Simulation summary

Task: estimate the r2SCAN molecular dynamics result for the Ga knock-on in GaInAs2 (CuAu-ordered zinc blende structure, bonded to 4 As, 144-atom cell at 0 K, kicked along [0.79 -1 -0.08], 30° from pointing at a bonded neighbour, on a line that passes 0.6 Å from the Ga atom 4.1 Å ahead, one trajectory after a recoil of 13.1 eV).
Answer: potential energy relative to the perfect crystal at 653.31 fs 8.08 eV and potential energy relative to the perfect crystal at 975.81 fs 6.92 eV

Task: estimate the r2SCAN molecular dynamics result for the O knock-on in HfO2 (monoclinic baddeleyite structure, axes a < b < c, β = 99°, bonded to 4 Hf, 192-atom cell at 0 K, kicked about 3° off the line of one of its bonds, away from that neighbour, 43° from pointing at a bonded neighbour, 129° from the c axis, on a line that passes 0.9 Å from the O atom 3.7 Å ahead, one trajectory after a recoil of 35.7 eV).
Answer: potential energy relative to the perfect crystal at 312.52 fs 17.13 eV, potential energy relative to the perfect crystal at 469.54 fs 13.70 eV, potential energy relative to the perfect crystal at 702.04 fs 10.47 eV and potential energy relative to the perfect crystal at 1054.53 fs 7.77 eV

Q: What does HSE06 on r2SCAN geometries give for the Ga knock-on in GaSb (F-43m) (bonded to 4 Sb, 144-atom cell at 0 K, kicked along [1 1 0.17], 28° from pointing at a bonded neighbour, on a line that passes 0.5 Å from the Ga atom 4.3 Å ahead, one trajectory after a recoil of 11.9 eV) (remark: not checked against measurements)?
A: The highest potential energy of any trajectory frame, referenced to the ideal crystal is 10.32 eV.